First-principles data

| Formula | Case | Theory | Remark | Relative energy (polar Pca2_1 film = 0) [meV per formula unit] |
|---|---|---|---|---|
| monoclinic ZrO2 (P21/c) alloyed with Ti at 6.25% of the metal sites | epitaxially strained to the (001) plane of the polar phase at -3% biaxial strain, in its own lowest-energy orientation, single Zr30Ti2O64 SQS | DFT (PBEsol) | not checked against measurements | -48.0 |
| aluminum-doped HfO2, monoclinic P21/c polymorph, 6.25% cation-site substitution, 1.56% of O sites vacant as compensation | epitaxially strained to the (001) plane of the polar phase at 0% biaxial strain, in its own lowest-energy orientation, single Hf30Al2O63 SQS | HSE06 on r2SCAN+rVV10 geometries | not checked against measurements | -50.8 |